First-principles data

1. Ga2Se4Sn (space group No. 66), (011) surface plane, terminated by 2 Se, with Ga beneath, from the bulk band edges: hybrid DFT (HSE06) ionization energy 6.13 eV
2. 1T-lithium titanium disulfide (space group No. 164), (10-12) surface plane, S-terminated, with LiTi beneath: DFT (r2SCAN) work function 4.05 eV